the gas-phase reaction Si(OtBu)4 + H2O → Si(OH)(OtBu)3 + tBuOH / PBE0-D3(BJ) (remark: not checked against measurements) / reaction enthalpy change, ΔH$_{rxn}$ (298 K): 8.2 kJ mol⁻¹ / entropy of reaction, ΔS$_{rxn}$ (T = 298 K, P = 1 bar): 56 J/(mol K)